Calculated properties

Crystal  System  Method  Result
gaseous InH  name: indium monohydride  ωB97M-V//ωB97X-D3(BJ)  contribution of indium 5p atomic orbitals to the molecular orbital that loses an electron on vertical ionization 36 %; contribution of hydrogen 1s atomic orbitals to the molecular orbital that loses an electron on vertical ionization 34 %; contribution of indium 5s atomic orbitals to the molecular orbital that loses an electron on vertical ionization 26 %; fraction of the orbital vacated by vertical ionization not spanned by the occupied free-atom shells 4 %; RMS radius of the orbital vacated by vertical ionization 1.9 Å
gaseous In(AsH3)  name: (arsine)indium  ωB97M-V//ωB97X-D3(BJ)  contribution of indium 5p atomic orbitals to the molecular orbital that loses an electron on vertical ionization 83 %; contribution of hydrogen 1s atomic orbitals to the molecular orbital that loses an electron on vertical ionization 5 %; fraction of the orbital vacated by vertical ionization not spanned by the occupied free-atom shells 9 %; RMS radius of the orbital vacated by vertical ionization 2.2 Å
gaseous In(NMe3)  name: (trimethylamine)indium  ωB97M-V//ωB97X-D3(BJ)  contribution of indium 5p atomic orbitals to the molecular orbital that loses an electron on vertical ionization 92 %; fraction of the orbital vacated by vertical ionization not spanned by the occupied free-atom shells 7 %; RMS radius of the orbital vacated by vertical ionization 2.2 Å
gaseous InMe(iPr)  name: isopropyl(methyl)indium  ωB97M-V//ωB97X-D3(BJ)  contribution of indium 5p atomic orbitals to the molecular orbital that loses an electron on vertical ionization 39 %; contribution of carbon 2p atomic orbitals to the molecular orbital that loses an electron on vertical ionization 23 %; contribution of indium 5s atomic orbitals to the molecular orbital that loses an electron on vertical ionization 23 %; contribution of hydrogen 1s atomic orbitals to the molecular orbital that loses an electron on vertical ionization 5 %; fraction of the orbital vacated by vertical ionization not spanned by the occupied free-atom shells 6 %; RMS radius of the orbital vacated by vertical ionization 2.1 Å
gaseous InEt2  name: diethylindium  ωB97M-V//ωB97X-D3(BJ)  contribution of indium 5p atomic orbitals to the molecular orbital that loses an electron on vertical ionization 40 %; contribution of indium 5s atomic orbitals to the molecular orbital that loses an electron on vertical ionization 23 %; contribution of carbon 2p atomic orbitals to the molecular orbital that loses an electron on vertical ionization 22 %; contribution of hydrogen 1s atomic orbitals to the molecular orbital that loses an electron on vertical ionization 4 %; fraction of the orbital vacated by vertical ionization not spanned by the occupied free-atom shells 7 %; RMS radius of the orbital vacated by vertical ionization 2.1 Å